Computed values

We ran r2SCAN on MgIrGa in I4mm (+2% biaxial strain in the (001) plane, other dimensions held) and found that its DOS within ~0.2 eV of E$_{F}$ is 0.434 states/eV per atom, its mean Fermi speed is 3.430 10⁵ m/s, its strain energy E$_{s}$ is 12.04 meV atom⁻¹ and its average of the two in-plane principal stresses (tension taken as positive) is 5.923 GPa.
We ran r²SCAN+rVV10 on SrCaRh4Sn4 in Cmmm (+1.5% uniaxial strain along [001]) and found that its DOS within ~0.2 eV of E$_{F}$ is 0.394 states/eV per atom.